According to r2SCAN-D4//ωB97X-D3(BJ), the gas-phase dissociative ionization e⁻ + ZrCl3(OMe) → ZrCl2(OMe)⁺ + Cl + 2 e⁻ (remark: not checked against measurements) has a thermochemical reaction threshold ΔE(0 K) of 12.10 eV.

According to PBE0-D3(BJ)//ωB97X-D3(BJ), the gas-phase dissociative ionization e⁻ + AlH3(thf) → AlH3 + THF⁺ + 2 e⁻ (thf: tetrahydrofuran) (remark: not checked against measurements) has a thermochemical reaction threshold ΔE(0 K) of 10.09 eV.

According to ωB97M-V//ωB97X-D3(BJ), the gas-phase electron-impact dissociative ionization SnCl₂(AsH₃) + e⁻ → Cl⁺ + SnCl(AsH₃) + 2e⁻ (remark: not checked against measurements) has a thermochemical reaction threshold ΔE(0 K) of 16.98 eV.

At the PBE0-D3(BJ)//ωB97X-D3(BJ) level, the dissociative attachment process e + CoF₄ → F + CoF₃⁻ in the gas phase (remark: not checked against measurements) shows a thermochemical reaction threshold ΔE(0 K) of -1.92 eV.

At the CCSD(T)//ωB97X-D3(BJ) level, dissociative electron attachment to gas-phase AcOH producing HOCO⁻ and CH₃ (parent molecule: acetic acid) (remark: not checked against measurements) shows a thermochemical reaction threshold ΔE(0 K) of 2.53 eV.

At the PBE0-D3(BJ)//ωB97X-D3(BJ) level, the gas-phase ion-pair formation e⁻ + InMe(NMe2)2 → In(NMe2)2⁺ + CH3⁻ + e⁻ (remark: not checked against measurements; a ground state's spin is unsure) shows a thermochemical reaction threshold ΔE(0 K) of 9.01 eV.

According to r2SCAN-D4//ωB97X-D3(BJ), the ionizing electron–CoCl₂(NH₃) collision in the gas phase that yields the CoCl₂ cation, a neutral NH₃ fragment and 2 free electrons (remark: not checked against measurements) has a thermochemical reaction threshold ΔE(0 K) of 11.06 eV.

At the r2SCAN-D4//ωB97X-D3(BJ) level, the gas-phase dissociative ionization e⁻ + dmamp → (CH3)2NCH2C(CH3)2 + O⁺ + 2 e⁻ (parent molecule: 1-dimethylamino-2-methyl-2-propoxyl radical) (remark: not checked against measurements) shows a thermochemical reaction threshold ΔE(0 K) of 17.77 eV.

At the B2GP-PLYP-D3(BJ)//ωB97X-D3(BJ) level, the ionizing collision of an electron with a free ReCl molecule yielding Re + Cl⁺ + 2e (remark: not checked against measurements; includes a large, rough spin-orbit shift; a ground state's spin is unsure) shows a thermochemical reaction threshold ΔE(0 K) of 16.22 eV.

At the CCSD(T)//ωB97X-D3(BJ) level, the gas-phase dissociative ionization e⁻ + WCl6 → WCl5 + Cl⁺ + 2 e⁻ (remark: not checked against measurements; some of this molecule's thresholds have a large triples correction) shows a thermochemical reaction threshold ΔE(0 K) of 14.97 eV.

According to ωB97M-V//ωB97X-D3(BJ), the electron-induced breakup of a free ZrCl₃(NSi₂H₆) molecule into structurally rearranged ZrCl₂(NSi₂H₆)⁺, a neutral chlorine atom and 2 outgoing electrons (remark: not checked against measurements) has a thermochemical reaction threshold ΔE(0 K) of 11.40 eV.

According to B2GP-PLYP-D3(BJ)//ωB97X-D3(BJ), the gas-phase EI fragmentation WCl₅ + e⁻ → [WCl₄]⁺ + Cl + 2e⁻ (remark: not checked against measurements) has a thermochemical reaction threshold ΔE(0 K) of 10.85 eV.

According to r2SCAN-D4//ωB97X-D3(BJ), the gas-phase dissociative ionization e⁻ + InCl3(NCMe) → InCl3⁺ + MeCN + 2 e⁻ (NCMe: acetonitrile) (remark: not checked against measurements) has a thermochemical reaction threshold ΔE(0 K) of 11.72 eV.

At the ωB97M-V//ωB97X-D3(BJ) level, the GaCl(NC₄H₈) + Cl⁻ channel of DEA to gaseous GaCl₂(NC₄H₈) (ligand: pyrrolidino) (remark: not checked against measurements) shows a thermochemical reaction threshold ΔE(0 K) of 0.78 eV.

According to ωB97M-V//ωB97X-D3(BJ), the gas-phase ion-pair formation e⁻ + Hf(NHMe)(OMe)3 → Hf(OMe)3⁺ + NHMe⁻ + e⁻ (remark: not checked against measurements) has a thermochemical reaction threshold ΔE(0 K) of 9.73 eV.

At the B2GP-PLYP-D3(BJ)//ωB97X-D3(BJ) level, the gas-phase dissociative ionization e⁻ + iPrCpH → iPrCp + H⁺ + 2 e⁻ (parent molecule: 1-isopropylcyclopentadiene) (remark: this method's mean absolute error is over its lab check's limit) shows a thermochemical reaction threshold ΔE(0 K) of 16.94 eV.

According to PBE0-D3(BJ)//ωB97X-D3(BJ), the gas-phase dissociative ionization e⁻ + ZrF4(SMe2) → ZrF3(SMe2) + F⁺ + 2 e⁻ (remark: not checked against measurements) has a thermochemical reaction threshold ΔE(0 K) of 23.99 eV.

At the ωB97M-V//ωB97X-D3(BJ) level, the gas-phase dissociative ionization e⁻ + HfF2(NMe2) → HfF(NMe2)⁺ + F + 2 e⁻ (remark: not checked against measurements) shows a thermochemical reaction threshold ΔE(0 K) of 13.28 eV.

According to ωB97M-V//ωB97X-D3(BJ), the gas-phase dissociative electron attachment e⁻ + n-C5H12 → CH3CH2CHCH2CH3 + H⁻ (parent molecule: pentane) (remark: not checked against measurements) has a thermochemical reaction threshold ΔE(0 K) of 3.39 eV.

At the B2GP-PLYP-D3(BJ)//ωB97X-D3(BJ) level, the gas-phase dissociative electron attachment e⁻ + InMe(OEt) → InMe + OEt⁻ (remark: not checked against measurements) shows a thermochemical reaction threshold ΔE(0 K) of 0.24 eV.

At the r2SCAN-D4//ωB97X-D3(BJ) level, the CHF₂⁻ + CF₃O fragmentation channel in DEA to gaseous CF₃OCHF₂ (parent molecule: difluoromethyl trifluoromethyl ether) (remark: not checked against measurements) shows a thermochemical reaction threshold ΔE(0 K) of 3.71 eV.

At the B2GP-PLYP-D3(BJ)//ωB97X-D3(BJ) level, the PF₃⁺ + Pt(PF₃)₃ + 2e⁻ fragmentation channel of gas-phase Pt(PF₃)₄ under electron impact (remark: not checked against measurements) shows a thermochemical reaction threshold ΔE(0 K) of 12.66 eV.

According to ωB97M-V//ωB97X-D3(BJ), the gas-phase electron-impact dissociative ionization CFBrI₂ + e⁻ → F⁺ + CBrI₂ + 2e⁻ has a thermochemical reaction threshold ΔE(0 K) of 21.78 eV.

At the B2GP-PLYP-D3(BJ)//ωB97X-D3(BJ) level, the gas-phase dissociative ionization e⁻ + Co(CO)(NO)(CNMe) → Co(CO)(NO)⁺ + CNMe + 2 e⁻ (CNMe: methyl isocyanide) (remark: not checked against measurements) shows a thermochemical reaction threshold ΔE(0 K) of 8.87 eV.